Calculated properties

tetragonal (P42/nmc) HfO2 with Y on 6.25% of the cation sites, Gd on 6.25% of the cation sites and compensating vacancies on 3.12% of the O sites, stress-free, one quasi-random Hf28Y2Gd2O62 cell by GGA-PBEsol (remark: the same calculation in r2SCAN+rVV10 missed its lab check; the tetragonal cell is distorted, and is tetragonal only on average) => energy relative to the polar o-phase (Pca2_1) -14.4 meV per formula unit
Hf0.5Zr0.5O2 in the antipolar Pbca structure, dual-substituted on the cation sublattice with 9.38% Ga and 9.38% V, fully relaxed, single Hf13Zr13Ga3V3O64 SQS by GGA-PBEsol (remark: not checked against measurements) => energy relative to the polar o-phase (Pca2_1) 32.7 meV per formula unit